{"formula": "Al4HfZr2C6", "sg": "R-3m", "case": "(10-11) surface, 8.6 Å film", "xc": "HSEsol", "density of states within about 0.2 eV of the Fermi energy [states/eV per atom]": 0.202}
{"formula": "Mg2Pd2Ga3", "case": "film, in (001) orientation,, about 12 Å thick, orientation given in the ordered crystal's axes, with aluminum in place of the outermost gallium", "xc": "HSE12s", "density of states within about 0.2 eV of the Fermi energy [states/eV per atom]": 0.292}
{"formula": "TiAl2", "sg": "Pmmn", "case": "(100) surface, 4.6 Å film", "xc": "GGA-PBEsol", "density of states within about 0.2 eV of the Fermi energy [states/eV per atom]": 1.078}
{"formula": "SrIr2In2(100) surface", "sg": "I4/mmm", "case": "6.7-Å-thick slab", "xc": "LDA", "density of states within about 0.2 eV of the Fermi energy [states/eV per atom]": 0.444}
{"formula": "Zr6FeCo5", "sg": "Cmmm", "case": "(010) surface, 6.7 Å film", "xc": "GGA-PBEsol", "density of states within about 0.2 eV of the Fermi energy [states/eV per atom]": 0.738, "spin polarisation near the Fermi level [%]": 3.93, "maximum local spin moment [μB]": 0.454}
{"formula": "Ag3SeF2(010) surface", "sg": "Immm", "case": "10.3-Å-thick slab", "xc": "r2SCAN+SOC", "density of states within about 0.2 eV of the Fermi energy [states/eV per atom]": 0.246}
{"formula": "TiNiAl2", "sg": "Cmcm", "xc": "mBEEF", "density of states within about 0.2 eV of the Fermi energy [states/eV per atom]": 0.534}
{"formula": "Au5Cu", "sg": "Amm2", "case": "(010) surface, 8.5 Å film", "xc": "HSE06", "density of states within about 0.2 eV of the Fermi energy [states/eV per atom]": 0.267}
{"formula": "Y3Sc7(100) surface", "sg": "C2/m", "case": "8.3-Å-thick slab", "xc": "r²SCAN", "density of states within about 0.2 eV of the Fermi energy [states/eV per atom]": 2.012}
{"formula": "LiYCu2P2", "case": "film, in (10-10) orientation,, slab thickness of about 14 Å", "xc": "GGA-PBEsol", "density of states within about 0.2 eV of the Fermi energy [states/eV per atom]": 0.127}
{"formula": "HfTi2N2(100) surface", "sg": "Immm", "case": "9.3-Å-thick slab", "xc": "SOGGA", "density of states within about 0.2 eV of the Fermi energy [states/eV per atom]": 0.654}
{"formula": "Hf3ZrC2Sn2", "sg": "P3m1", "case": "(11-20) surface, 8.3 Å film", "xc": "HSE06", "density of states within about 0.2 eV of the Fermi energy [states/eV per atom]": 0.400}